{"formula": "Al1 Fe2 Hf1 Sb1", "sg": "P4mm", "case": "in the HfFe₂InSb lattice", "xc": "GGA-PBE", "magnetic moment [μB/atom]": 0.00}
{"formula": "HfPbSi2O8", "sg": "I-4m2", "xc": "GGA-PBEsol", "formation energy [eV/atom]": -2.56}
{"formula": "Co4 Hf1 Si4 Zr1", "sg": "Cmmm", "case": "biaxial ε∥ = +3%, (001) plane", "xc": "GGA-PBEsol", "lattice constant a [Å]": 5.385, "lattice constant b [Å]": 9.839, "lattice constant c [Å]": 5.146, "density [g/cm³]": 7.525, "mean distance to the nearest neighbour [Å]": 2.366, "shortest distance from Co to its first shell of neighbours [Å]": 2.247}
{"formula": "rocksalt InN", "xc": "GGA-PBEsol", "remark": "doubtful: so small a gap may close between the k-points", "computed band gap [eV]": 0.04, "expt.": "InN (wurtzite, P63mc): band gap 0.69 eV (298 K)"}
{"formula": "Ga3 In1 P2 Sb2", "sg": "Pm", "xc": "r2SCAN+D3(BJ)", "density of states within about 0.2 eV of the Fermi level [states/eV per atom]": 0.030}
{"formula": "WS3", "sg": "P4/nmm", "xc": "AM05", "remark": "doubtful: it relaxed to a cell whose proportions differ from the given one's by over 8%", "volume [Å³/atom]": 28.7}
{"formula": "Co1 Cu1 Si4", "sg": "R-3m", "case": "biaxial ε∥ = +4.5%, (0001) plane", "xc": "GGA-PBEsol", "volume [Å³/atom]": 14.2}
{"formula": "Ag1 Cu2 Sn1", "sg": "P3m1", "xc": "PET-MAD-S 1.6 (machine-learned potential)", "formation energy [eV/atom]": 0.13}
{"formula": "B2 ScAl", "sg": "Pm-3m", "xc": "GGA-PBE", "remark": "without LO-TO splitting", "highest zone-center phonon [cm-1]": 279}
{"formula": "Ga2 In3 N6 Sc1", "sg": "Cm", "xc": "GGA-PBEsol", "mean distance from the Ga site to its 4 nearest neighbours [Å]": 1.993}
{"formula": "ordered Ga₀.₅Al₀.₅N", "sg": "P3m1", "xc": "revPBE+D3(BJ)", "computed band gap [eV]": 3.01}
{"formula": "NaLaSn2O6", "sg": "Fm-3m", "xc": "r2SCAN meta-GGA", "density [g/cm³]": 6.296, "mean distance to the nearest neighbour [Å]": 2.180, "lattice constant a [Å]": 8.054, "mean distance from the Sn site to its 6 nearest neighbours [Å]": 2.014}
{"formula": "YbMn2Sb2", "sg": "P-3m1", "case": "-1% biaxial strain in the (0001) plane", "xc": "WC", "magnetic moment [μB/atom]": 0.00}
{"formula": "MnNb2O6", "sg": "P42/mnm", "case": "-1.6% uniaxial strain along [110]", "xc": "GGA-PBEsol", "largest spin moment on one atom [μB]": 3.774, "energy relative to the unstrained cell [meV/atom]": 2.852, "uniaxial stress, positive in tension [GPa]": -4.897}
{"formula": "Mn1 Pr3 Zn10", "sg": "Pmmm", "xc": "GGA-PBE", "volume [Å³/atom]": 20.5}
{"formula": "Bi2 In5 P3", "sg": "I-4m2", "case": "in the In₅P₃Sb₂ lattice", "xc": "SevenNet-0 (machine-learned potential)", "shear modulus (Hill average) [GPa]": 8.76, "Young's modulus (Hill average) [GPa]": 24.71, "elastic constant C11 [GPa]": 58.98, "elastic constant C12 [GPa]": 36.63, "elastic constant C13 [GPa]": 40.12, "elastic constant C33 [GPa]": 58.73}